Simulation summary

Within CCSD(T)//ωB97X-D3(BJ), dissociative ionization of gaseous Cr(C6H6) to Cr + C6H6⁺ + 2 e⁻ by electron impact (remark: not checked against measurements) is found to have a minimum energy thermochemically required for the reaction at 0 K of 9.54 eV.

the gas-phase ion-pair formation e⁻ + W(CO)5(NMe3) → W(CO)5⁻ + NMe3⁺ + e⁻ was studied in PBE0-D3(BJ)//ωB97X-D3(BJ) (remark: not checked against measurements), where its minimum energy thermochemically required for the reaction at 0 K equals 6.83 eV.

gas-phase DEA of Mn(OH)(acac) releasing the acac⁻ anion and neutral Mn(OH) (acac: acetylacetonato) was studied in B2GP-PLYP-D3(BJ)//ωB97X-D3(BJ) (remark: not checked against measurements), where its minimum energy thermochemically required for the reaction at 0 K equals 1.77 eV.

Within CCSD(T)//ωB97X-D3(BJ), the gas-phase dissociative ionization e⁻ + ZnMe(tBu) → Zn(tBu) + CH3⁺ + 2 e⁻ (remark: not checked against measurements) is found to have a minimum energy thermochemically required for the reaction at 0 K of 12.84 eV.